formula & symmetry & system & method & remark & result \\
\hline
MnTi₂V₂ (110) surface & I4/mmm & 6.4-Å-thick slab & r²SCAN+rVV10 & doubtful: it includes the strain energy of another functional's geometry & surface energy 2.3 J/m2 \\
CsP₂S₇V & C2 & neutral S vacancy (Vac(S)) (site 4 of 4), 33-site supercell, all Δμ = 0 relative to the elemental phases & PBEsol & - & formation energy 1.2 eV \\